DFT results

Q: What does PET-OMat-S (machine-learned potential) give for Ti<sub>4</sub>CoNiCu<sub>2</sub> [P2<sub>1</sub>/m, No. 11] (2:2 superlattice)?
A: The atomic volume is 14 Å^3/atom.

Task: estimate the DFT-LDA result for FeNiB<sub>2</sub> [Amm2, No. 38].
Answer: a 3.002 angstrom, b 2.807 angstrom, c lattice constant 7.183 angstrom, density 7.473 g/cm3, mean nearest-neighbor separation 1.940 angstrom and Fe–neighbour distance averaged over the 7 closest atoms 2.092 angstrom

Task: estimate the SevenNet-0 (machine-learned potential) result for LaLuTa<sub>2</sub>O<sub>8</sub> [P-1, No. 2] (2:2 superlattice).
Answer: Hill shear modulus 55.07 GPa, Young's modulus (Voigt–Reuss–Hill average) 145.6 GPa, Poisson's ratio (Hill) 0.322, longitudinal sound velocity v<sub>l</sub> (polycrystalline) 4.959 km/s, isotropic aggregate V<sub>S</sub> 2.539 km/s and Debye characteristic temperature from elastic data 359.9 K

Q: What does PW91 give for Heusler Co2MnSb [Fm-3m]?
A: The computed VBM–CBM gap is 0.0 eV.

Task: estimate the r2SCAN+D3(BJ) result for a two-dimensional crystal of SnO<sub>2</sub> (two monolayers stacked with a 180° twist, oxygen above tin) (remark: doubtful).
Answer: E<sub>vac</sub> − E<sub>VBM</sub> 8.6 eV

In the lab, Li2SeO3 (phase not stated) shows a formation enthalpy of -1031.8 kJ/mol (298 K, solution calorimetry).
Task: estimate the WC result for Li2SeO3 [Cc] (remark: doubtful: it includes the strain energy of another functional's geometry).
Answer: formation energy -1.5 eV/atom

Q: What does MACE-MPA-0 (machine-learned potential) give for YTaSiGe [Pc] (2 + 2 superlattice)?
A: The Hill shear modulus is 71.26 GPa, the Young's modulus (Voigt–Reuss–Hill average) is 181.8 GPa, the Poisson's ratio (Hill) is 0.276, the longitudinal sound velocity v<sub>l</sub> (polycrystalline) is 5.273 km/s, the isotropic aggregate V<sub>S</sub> is 2.934 km/s and the Debye characteristic temperature from elastic data is 367.3 K.

Q: What does GGA-PBE give for BiSb [P2<sub>1</sub>/m, No. 11] (4:4 superlattice) (remark: doubtful: differences from other cells or methods may come from unequal k-meshes, smearings or other settings)?
A: The near-Fermi-level density of states (DOS, window half-width ≈ 0.4 eV) is 0.209 states/eV per atom.